Relaxed structures from a DFT study of W on Cd's site in Mg3CdTe4 (P-43m)

They can include metastable forms and reference structures, such as a clean host or a free molecule. Learned potentials proposed many of the starting structures, and made any amorphous part.

A periodic cell (Cd5Mg18Te24W, net moment 4 μB), relaxed in HSE06:
48
Lattice="6.4584 -6.4584 6.4584 6.4584 -6.4584 -6.4584 6.4584 12.9167 0" pbc="T T T"
Te 8.109 -4.8 -4.98
Te 11.283 4.828 -4.986
Te 11.314 -1.599 -4.831
Te 8.08 1.621 -4.832
Mg 9.672 -6.441 -3.31
Mg 6.474 -3.238 -3.305
Mg 12.915 3.262 -3.31
Mg 9.721 6.466 -3.311
Mg 9.697 0.012 -3.232
Te 8.074 -8.057 -1.692
Te 4.862 -4.841 -1.687
Te 11.255 -4.826 -1.665
Te 8.101 -1.657 -1.664
Te 11.294 1.679 -1.664
Te 8.14 4.845 -1.669
Te 14.53 -1.628 -1.641
Te 4.864 1.646 -1.637
Te 11.281 -11.263 -1.48
Te 1.656 -1.639 -1.488
Mg 9.627 -9.614 0.022
Cd 6.469 -6.451 -0.005
Cd 12.89 -6.451 -0.014
Mg 3.306 -3.282 0.022
Mg 16.104 -3.273 -0.049
Mg 9.68 -3.239 0.004
W 0.015 0.01 -0.008
Cd 6.482 -0.019 -0.011
Cd 12.914 0.035 -0.016
Mg 3.291 3.292 -0.048
Mg 9.712 3.259 0.003
Cd 6.51 6.468 -0.012
Te 4.865 -1.654 1.65
Te 11.29 -1.627 1.611
Te 8.103 1.647 1.612
Te 14.524 1.674 1.647
Te 11.252 -8.056 1.653
Te 8.086 -4.831 1.667
Te 11.304 4.851 1.666
Te 8.141 8.079 1.655
Mg 12.935 -3.208 3.214
Mg 9.697 0.01 3.202
Mg 6.455 3.228 3.214
Mg 9.669 -6.45 3.298
Mg 6.46 -3.251 3.296
Mg 12.928 3.269 3.293
Mg 9.726 6.472 3.3
Te 8.1 -1.6 4.816
Te 11.296 1.616 4.819

A periodic cell (Cd5Mg18Te24W, charge +4), relaxed in DD-RSH-CAM with forces of up to 0.12 eV/Å left:
48
Lattice="6.4584 -6.4584 6.4584 6.4584 -6.4584 -6.4584 6.4584 12.9167 0" pbc="T T T"
W 6.454 -6.452 -6.45
Te 7.92 -4.988 -4.988
Te 11.446 4.996 -4.99
Te 11.276 -1.674 -4.794
Te 8.095 1.675 -4.793
Mg 9.686 0.001 -3.273
Mg 9.854 -6.577 -3.125
Mg 6.325 -3.072 -3.119
Mg 13.042 3.073 -3.12
Mg 9.516 6.585 -3.123
Te 8.1 -8.092 -1.671
Te 11.257 -4.774 -1.657
Te 8.144 -1.665 -1.676
Te 11.23 1.662 -1.674
Te 8.116 4.774 -1.66
Te 11.276 8.089 -1.663
Te 14.497 -1.588 -1.594
Te 4.878 1.587 -1.588
Te 11.454 -11.442 -1.458
Te 7.906 11.453 -1.451
Mg 15.986 -3.358 -0.161
Mg 3.384 3.356 -0.159
Cd 6.461 -6.462 -0.023
Cd 12.908 -6.338 -0.002
Mg 9.695 -3.213 0.01
Cd 6.605 -0.002 0.001
Cd 12.771 -0.005 -0.002
Mg 9.676 3.212 0.01
Cd 6.468 6.334 0
Mg 3.363 -3.36 0.147
Mg 16.009 3.361 0.15
Te 11.275 -8.046 1.618
Te 8.074 -4.84 1.605
Te 4.87 -1.634 1.613
Te 14.495 1.634 1.612
Te 11.298 4.841 1.603
Te 8.095 8.055 1.615
Te 11.238 -1.642 1.672
Te 8.133 1.642 1.672
Mg 9.806 -6.279 3.129
Mg 6.648 -3.091 3.125
Mg 12.718 3.088 3.123
Mg 9.568 6.286 3.126
Mg 12.887 -3.22 3.222
Mg 6.482 3.219 3.221
Mg 9.686 0.001 3.256
Te 8.063 -1.595 4.89
Te 11.31 1.593 4.894

A periodic cell (Cd5Mg18Te24W, charge +3, net moment 1 μB), relaxed in DD-RSH-CAM:
48
Lattice="6.4584 -6.4584 6.4584 6.4584 -6.4584 -6.4584 6.4584 12.9167 0" pbc="T T T"
Te 7.926 -4.983 -4.932
Te 11.454 4.98 -4.931
Te 11.272 -1.674 -4.805
Te 8.103 1.673 -4.805
Mg 9.687 -0.001 -3.263
Mg 9.803 -6.557 -3.194
Mg 6.365 -3.138 -3.188
Mg 13.015 3.13 -3.189
Mg 9.578 6.554 -3.191
Te 8.112 -8.103 -1.671
Te 11.248 -4.805 -1.669
Te 8.125 -1.675 -1.686
Te 11.253 1.67 -1.686
Te 8.129 4.8 -1.67
Te 11.273 8.093 -1.664
Te 14.501 -1.606 -1.607
Te 4.879 1.602 -1.603
Mg 16.038 -3.309 -0.119
Mg 3.339 3.306 -0.119
Cd 6.465 -6.465 -0.016
Cd 12.904 -6.366 -0.001
Mg 9.696 -3.219 -0.001
W 0 0 0
Cd 6.573 -0.02 -0.003
Cd 12.806 0.013 -0.005
Mg 9.681 3.215 -0.002
Cd 6.476 6.361 0
Mg 3.321 -3.314 0.097
Mg 16.058 3.311 0.104
Te 11.261 -8.054 1.628
Te 8.091 -4.841 1.615
Te 4.88 -1.667 1.625
Te 14.497 1.66 1.627
Te 11.291 4.833 1.613
Te 8.121 8.053 1.624
Te 11.25 -1.637 1.654
Te 8.125 1.636 1.654
Mg 9.76 -6.335 3.19
Mg 6.608 -3.16 3.187
Mg 12.901 -3.211 3.22
Mg 9.689 0.001 3.247
Mg 6.472 3.209 3.22
Mg 12.773 3.155 3.19
Mg 9.621 6.329 3.185
Te 4.997 -4.971 4.927
Te 8.079 -1.602 4.879
Te 11.299 1.599 4.882
Te 14.379 4.97 4.929

A periodic cell (Cd5Mg18Te24W, charge +2, net moment 2 μB), relaxed in DD-RSH-CAM:
48
Lattice="6.4584 -6.4584 6.4584 6.4584 -6.4584 -6.4584 6.4584 12.9167 0" pbc="T T T"
W 6.453 -6.453 -6.45
Te 7.983 -4.932 -4.936
Te 11.386 4.935 -4.938
Te 11.265 -1.669 -4.818
Te 8.105 1.669 -4.816
Mg 9.688 0.001 -3.258
Mg 9.733 -6.521 -3.206
Mg 6.394 -3.187 -3.209
Mg 12.977 3.189 -3.211
Mg 9.642 6.525 -3.208
Te 11.246 -4.807 -1.663
Te 8.115 -1.668 -1.68
Te 11.261 1.667 -1.679
Te 8.128 4.806 -1.668
Te 8.105 -8.106 -1.643
Te 4.81 -4.811 -1.638
Te 14.518 -1.616 -1.621
Te 4.855 1.615 -1.618
Te 11.385 -11.385 -1.515
Te 7.977 11.392 -1.511
Mg 16.097 -3.26 -0.075
Mg 3.273 3.259 -0.075
Cd 6.459 -6.46 -0.003
Cd 12.9 -6.397 0.001
Mg 9.691 -3.217 0.001
Cd 6.521 -0.026 -0.003
Cd 12.855 0.023 -0.002
Mg 9.68 3.217 -0.001
Cd 6.476 6.393 -0.002
Mg 9.651 -9.646 0.073
Mg 9.72 9.65 0.07
Te 11.262 -8.061 1.648
Te 8.089 -4.823 1.624
Te 4.847 -1.659 1.646
Te 11.261 -1.63 1.646
Te 8.109 1.633 1.646
Te 14.521 1.663 1.648
Te 11.281 4.825 1.623
Te 8.108 8.067 1.644
Mg 9.707 -6.378 3.22
Mg 6.539 -3.201 3.218
Mg 12.905 -3.217 3.221
Mg 9.684 0 3.241
Mg 6.463 3.217 3.221
Mg 12.827 3.201 3.22
Mg 9.662 6.38 3.216
Te 8.076 -1.615 4.856
Te 11.293 1.612 4.858

A periodic cell (Cd5Mg18Te24W, charge +1, net moment 3 μB), relaxed in DD-RSH-CAM:
48
Lattice="6.4584 -6.4584 6.4584 6.4584 -6.4584 -6.4584 6.4584 12.9167 0" pbc="T T T"
Te 8.045 -4.97 -4.948
Te 11.31 4.979 -4.94
Te 11.262 -1.659 -4.822
Te 8.106 1.66 -4.823
Mg 6.443 -3.269 -3.29
Mg 12.92 3.272 -3.292
Mg 9.732 -6.517 -3.246
Mg 9.686 0.003 -3.239
Mg 9.632 6.526 -3.238
Te 4.837 -4.836 -1.662
Te 11.244 -4.829 -1.654
Te 8.104 -1.7 -1.697
Te 11.269 1.701 -1.694
Te 8.127 4.827 -1.653
Te 14.533 4.839 -1.67
Te 14.492 -1.618 -1.628
Te 4.883 1.618 -1.622
Te 1.702 -1.602 -1.505
Te 17.681 1.598 -1.483
Cd 6.458 -6.46 0.007
Cd 12.91 -6.429 -0.005
Mg 9.673 -3.238 0.012
Mg 16.103 -3.214 -0.041
Cd 6.519 -0.058 -0.006
Cd 12.856 0.052 -0.008
Mg 3.267 3.216 -0.043
Mg 9.699 3.238 0.015
Cd 6.465 6.426 -0.001
Mg 3.33 -3.293 0.066
Mg 16.039 3.296 0.064
Te 11.274 -8.092 1.633
Te 11.261 -1.627 1.634
Te 8.109 1.628 1.635
Te 8.098 8.097 1.636
Te 8.094 -4.846 1.671
Te 4.894 -1.695 1.678
Te 14.473 1.695 1.675
Te 11.277 4.849 1.671
Mg 9.747 -6.423 3.236
Mg 12.923 -3.206 3.219
Mg 9.687 0.003 3.243
Mg 6.446 3.207 3.219
Mg 9.633 6.433 3.241
Mg 6.494 -3.281 3.305
Mg 12.873 3.278 3.301
Te 8.098 -1.64 4.849
Te 11.276 1.642 4.856
W 12.919 6.445 6.356

A periodic cell (Cd5Mg18Te24W, net moment 2 μB), relaxed in DD-RSH-CAM with forces of up to 0.11 eV/Å left:
48
Lattice="6.4584 -6.4584 6.4584 6.4584 -6.4584 -6.4584 6.4584 12.9167 0" pbc="T T T"
Te 8.075 -4.92 -4.953
Te 11.303 4.906 -4.944
Te 11.275 -1.645 -4.827
Te 8.093 1.642 -4.826
Mg 9.694 -6.489 -3.276
Mg 6.481 -3.286 -3.309
Mg 12.89 3.284 -3.3
Mg 9.676 6.487 -3.279
Mg 9.686 0.001 -3.236
Te 4.841 -4.833 -1.667
Te 8.104 -1.685 -1.68
Te 11.269 1.681 -1.674
Te 14.532 4.832 -1.666
Te 11.254 -4.842 -1.647
Te 14.499 -1.632 -1.634
Te 4.873 1.632 -1.63
Te 8.118 4.842 -1.647
Te 1.687 -1.634 -1.501
Te 17.696 1.633 -1.51
Cd 6.459 -6.46 0.001
Cd 12.91 -6.462 -0.002
Mg 3.308 -3.276 0.045
Mg 9.674 -3.246 0.012
Mg 16.113 -3.209 -0.015
Cd 6.5 -0.044 -0.008
Cd 12.879 0.04 -0.007
Mg 3.252 3.213 -0.019
Mg 9.699 3.247 0.013
Mg 16.071 3.27 0.031
Cd 6.464 6.457 0.003
Te 11.27 -8.099 1.644
Te 11.268 -1.63 1.634
Te 8.104 1.633 1.634
Te 8.095 8.102 1.645
Te 8.096 -4.841 1.672
Te 4.887 -1.677 1.668
Te 14.485 1.685 1.67
Te 11.266 4.854 1.674
Mg 12.932 -3.207 3.222
Mg 9.687 0.003 3.242
Mg 6.438 3.209 3.223
Mg 9.713 -6.46 3.267
Mg 6.459 -3.285 3.316
Mg 12.901 3.291 3.308
Mg 9.655 6.477 3.278
Te 8.106 -1.643 4.838
Te 11.267 1.646 4.845
W 12.9 6.463 6.381

A periodic cell (Cd5Mg18Te24W, charge -1, net moment 5 μB), relaxed in DD-RSH-CAM:
48
Lattice="6.4584 -6.4584 6.4584 6.4584 -6.4584 -6.4584 6.4584 12.9167 0" pbc="T T T"
W 6.47 -6.463 -6.447
Te 8.072 -4.82 -4.833
Te 11.284 -1.624 -4.836
Te 8.105 1.648 -4.838
Te 11.31 4.84 -4.825
Mg 9.658 -6.44 -3.267
Mg 6.461 -3.24 -3.251
Mg 12.929 3.26 -3.252
Mg 9.731 6.468 -3.261
Mg 9.695 0.014 -3.241
Te 11.283 -4.818 -1.66
Te 8.1 -1.626 -1.651
Te 14.578 -1.632 -1.655
Te 8.113 4.839 -1.659
Te 8.122 -8.097 -1.636
Te 4.816 -4.8 -1.63
Te 11.294 1.645 -1.648
Te 4.82 1.653 -1.649
Mg 9.731 -9.715 -0.021
Cd 12.916 -6.465 -0.011
Cd 6.471 -6.45 -0.024
Mg 3.203 -3.183 -0.019
Mg 9.691 -3.228 -0.018
Mg 16.188 -3.192 0.013
Cd 6.458 0.01 -0.011
Cd 12.94 0.004 -0.014
Mg 3.205 3.213 0.015
Mg 9.704 3.249 -0.018
Cd 6.479 6.481 -0.009
Te 11.276 -8.084 1.637
Te 8.104 -4.806 1.628
Te 4.826 -1.625 1.631
Te 11.283 -1.631 1.626
Te 14.564 1.645 1.63
Te 8.111 1.654 1.626
Te 11.288 4.83 1.628
Te 8.115 8.104 1.637
Mg 9.666 -6.464 3.242
Mg 6.444 -3.24 3.233
Mg 12.928 -3.223 3.222
Mg 9.697 0.012 3.225
Mg 6.463 3.245 3.221
Mg 12.943 3.259 3.231
Mg 9.732 6.492 3.243
Te 8.076 -8.066 4.823
Te 4.868 -4.837 4.835
Te 8.107 -1.634 4.804
Te 11.288 1.653 4.809

A periodic cell (Cd5Mg18Te24W, charge -2, net moment 4 μB), relaxed in DD-RSH-CAM:
48
Lattice="6.4584 -6.4584 6.4584 6.4584 -6.4584 -6.4584 6.4584 12.9167 0" pbc="T T T"
W 13.285 6.066 -5.898
Te 8.036 -4.568 -4.86
Te 11.009 4.865 -4.851
Te 11.271 -1.591 -4.785
Mg 9.016 -6.952 -3.865
Mg 13.348 3.845 -3.801
Mg 12.832 -3.278 -3.184
Mg 9.732 0.107 -3.171
Mg 6.427 -3.169 -3.14
Mg 9.665 6.534 -3.143
Te 11.123 -4.929 -1.789
Te 11.41 1.817 -1.794
Te 14.499 -1.647 -1.659
Te 8.136 -1.575 -1.602
Te 4.835 1.654 -1.608
Te 8.074 4.827 -1.602
Te 8.184 -8.167 -1.462
Te 4.794 -4.757 -1.534
Te 11.541 -11.538 -1.351
Cd 12.788 -6.403 -0.091
Mg 9.754 -3.27 -0.063
Cd 12.863 0.107 -0.105
Mg 9.773 3.215 -0.063
Cd 6.499 -6.449 0.004
Mg 16.049 -3.264 -0.022
Mg 16.285 3.088 0.04
Mg 3.244 3.318 -0.02
Cd 6.485 0.01 0.064
Cd 6.494 6.481 0.076
Mg 3.109 -3.077 0.15
Te 14.484 -4.863 1.629
Te 11.296 -1.607 1.595
Te 8.13 1.705 1.642
Te 11.281 -8.071 1.666
Te 8.123 -4.772 1.655
Te 4.939 -1.688 1.716
Te 14.523 1.629 1.657
Te 11.276 4.836 1.651
Te 8.199 8.007 1.725
Mg 9.675 -6.443 3.241
Mg 12.915 -3.202 3.217
Mg 9.704 0.021 3.205
Mg 12.924 3.261 3.237
Mg 6.444 -3.354 3.39
Mg 9.82 6.462 3.4
Te 8.079 -8.061 4.812
Te 8.094 -1.58 4.8
Te 11.295 1.641 4.849

A periodic cell (Cd5Mg18Te24W, charge -3, net moment 3 μB), relaxed in DD-RSH-CAM:
48
Lattice="6.4584 -6.4584 6.4584 6.4584 -6.4584 -6.4584 6.4584 12.9167 0" pbc="T T T"
W 6.413 -6.404 -5.58
Te 8.392 -4.515 -4.974
Te 11.077 4.491 -5.04
Te 8.07 1.551 -4.822
Mg 8.708 -7.043 -3.907
Mg 5.984 -4.021 -3.817
Mg 10.386 6.755 -3.665
Mg 13.046 3.581 -3.391
Mg 12.795 -3.279 -3.208
Mg 6.624 3.322 -3.222
Mg 9.708 -0.008 -3.129
Te 8.326 4.974 -1.765
Te 11.143 -4.898 -1.718
Te 8.057 -1.707 -1.704
Te 14.472 -1.626 -1.677
Te 4.957 1.691 -1.672
Te 11.374 1.75 -1.696
Te 4.797 -4.748 -1.368
Te 14.579 4.776 -1.377
Te 11.446 -11.412 -1.346
Te 1.482 -1.42 -1.329
Mg 15.97 -3.442 -0.216
Mg 3.393 3.454 -0.206
Mg 9.697 -3.222 -0.075
Mg 9.736 3.306 -0.051
Cd 12.74 -6.412 -0.004
Cd 6.54 -0.076 -0.01
Cd 12.917 0.104 0.021
Cd 6.687 6.463 -0.018
Mg 9.768 -9.768 0.14
Cd 6.49 -6.412 0.146
Mg 3.182 -3.081 0.123
Te 11.323 -1.649 1.616
Te 8.108 1.72 1.605
Te 4.907 4.937 1.607
Te 11.243 -8.07 1.769
Te 8.146 -4.748 1.757
Te 4.83 -1.56 1.759
Te 14.557 1.641 1.766
Te 11.29 4.82 1.755
Te 8.176 8.117 1.761
Mg 9.705 0.027 3.126
Mg 9.631 -6.46 3.407
Mg 6.375 -3.268 3.355
Mg 13.023 3.342 3.387
Mg 9.788 6.515 3.398
Te 8.058 -1.508 4.762
Te 11.353 1.555 4.768

A periodic cell (Cd5Mg18Te24W, charge -4, net moment 2 μB), relaxed in DD-RSH-CAM:
48
Lattice="6.4584 -6.4584 6.4584 6.4584 -6.4584 -6.4584 6.4584 12.9167 0" pbc="T T T"
W 12.888 6.438 -5.506
Te 10.936 4.485 -5.18
Te 8.391 -4.513 -5.075
Mg 8.757 -6.874 -3.755
Mg 6.042 -4.155 -3.759
Mg 13.159 4.091 -3.657
Mg 10.557 6.713 -3.651
Mg 12.74 -3.283 -3.242
Mg 6.638 3.328 -3.237
Mg 9.719 0.048 -3.114
Te 11.113 -4.914 -1.715
Te 8.092 -1.694 -1.694
Te 14.401 -1.61 -1.737
Te 4.972 1.669 -1.7
Te 11.373 1.821 -1.732
Te 8.309 4.952 -1.729
Te 11.483 -11.479 -1.315
Te 4.774 -4.721 -1.292
Te 1.457 -1.43 -1.305
Te 14.666 4.706 -1.311
Mg 15.897 -3.478 -0.339
Mg 3.408 3.458 -0.268
Cd 12.695 -6.463 0.016
Mg 9.699 -3.223 -0.048
Cd 6.519 -0.11 0.001
Cd 12.905 0.189 -0.016
Mg 9.735 3.283 -0.041
Cd 6.698 6.484 0.015
Cd 6.513 -6.456 0.091
Mg 3.116 -3.06 0.211
Mg 16.309 3.049 0.241
Te 14.512 -4.911 1.598
Te 11.345 -1.638 1.596
Te 8.08 1.708 1.613
Te 4.861 4.944 1.586
Te 8.152 -4.773 1.758
Te 4.832 -1.555 1.802
Te 14.573 1.574 1.828
Te 11.281 4.816 1.759
Te 8.091 8.155 1.832
Te 11.299 -8.118 1.85
Mg 9.695 0.005 3.101
Mg 9.618 -6.504 3.414
Mg 6.359 -3.321 3.361
Mg 13.03 3.331 3.377
Mg 9.774 6.54 3.388
Te 8.036 -1.514 4.74
Te 11.345 1.52 4.737

A periodic cell (Cd5Mg18Te24W), relaxed in DD-RSH-CAM:
48
Lattice="6.4584 -6.4584 6.4584 6.4584 -6.4584 -6.4584 6.4584 12.9167 0" pbc="T T T"
Te 8.027 -4.896 -4.915
Te 11.368 4.924 -4.917
Te 11.276 -1.641 -4.837
Te 8.12 1.663 -4.836
Mg 9.678 -6.464 -3.253
Mg 6.459 -3.241 -3.259
Mg 12.926 3.258 -3.261
Mg 9.713 6.485 -3.257
Mg 9.698 0.011 -3.249
Te 11.263 -4.819 -1.663
Te 8.105 -1.643 -1.675
Te 4.843 1.649 -1.653
Te 11.289 1.663 -1.667
Te 8.132 4.834 -1.667
Te 8.109 -8.099 -1.642
Te 4.821 -4.804 -1.638
Te 14.551 -1.632 -1.65
Te 1.578 -1.545 -1.555
Te 11.362 -11.347 -1.549
Mg 9.703 -9.682 0.01
Cd 6.466 -6.453 -0.007
Cd 12.919 -6.439 -0.008
Mg 3.228 -3.215 0.009
Mg 9.692 -3.218 -0.014
Mg 16.17 -3.201 -0.016
Cd 6.47 -0.011 -0.017
Cd 12.927 0.029 -0.014
Mg 3.23 3.222 -0.018
Mg 9.698 3.237 -0.01
Cd 6.487 6.453 -0.008
Te 11.278 -8.074 1.645
Te 8.101 -4.807 1.628
Te 4.84 -1.646 1.646
Te 11.284 -1.62 1.622
Te 8.105 1.641 1.624
Te 11.285 4.83 1.634
Te 8.115 8.094 1.647
Te 14.548 1.671 1.65
Mg 9.681 -6.437 3.237
Mg 6.47 -3.238 3.245
Mg 12.931 -3.21 3.212
Mg 9.699 0.013 3.225
Mg 6.458 3.228 3.215
Mg 9.712 6.464 3.247
Mg 12.918 3.263 3.251
Te 8.105 -1.624 4.817
Te 11.295 1.641 4.824
W 6.475 -6.446 6.445

A periodic cell (Cd5Mg18Te24W, net moment 4 μB), relaxed in DD-RSH-CAM:
48
Lattice="6.4584 -6.4584 6.4584 6.4584 -6.4584 -6.4584 6.4584 12.9167 0" pbc="T T T"
Te 8.118 -4.791 -4.971
Te 11.276 4.823 -4.984
Te 11.31 -1.601 -4.828
Te 8.084 1.625 -4.828
Mg 9.673 -6.438 -3.306
Mg 6.476 -3.237 -3.302
Mg 12.911 3.264 -3.31
Mg 9.721 6.465 -3.31
Mg 9.696 0.012 -3.232
Te 8.078 -8.061 -1.696
Te 4.859 -4.838 -1.691
Te 11.253 -4.82 -1.667
Te 8.105 -1.659 -1.665
Te 11.29 1.684 -1.669
Te 8.143 4.841 -1.674
Te 14.534 -1.633 -1.647
Te 4.859 1.649 -1.641
Te 11.273 -11.259 -1.484
Te 1.664 -1.648 -1.496
Mg 16.103 -3.273 -0.051
Mg 9.626 -9.613 0.022
Cd 6.47 -6.452 -0.004
Cd 12.892 -6.452 -0.014
Mg 3.308 -3.283 0.021
Mg 9.679 -3.239 0.006
W 0.019 0.011 -0.008
Cd 6.48 -0.018 -0.009
Cd 12.914 0.034 -0.018
Mg 3.292 3.294 -0.047
Mg 9.711 3.259 0.002
Cd 6.511 6.47 -0.013
Te 11.287 -1.631 1.615
Te 8.107 1.652 1.617
Te 14.528 1.676 1.649
Te 11.25 -8.062 1.656
Te 8.09 -4.827 1.673
Te 4.859 -1.657 1.656
Te 11.299 4.847 1.67
Te 8.144 8.085 1.659
Mg 12.935 -3.209 3.214
Mg 9.696 0.009 3.202
Mg 6.454 3.228 3.214
Mg 9.67 -6.453 3.297
Mg 6.457 -3.252 3.296
Mg 12.929 3.267 3.292
Mg 9.724 6.473 3.298
Te 8.103 -1.606 4.81
Te 11.291 1.62 4.813
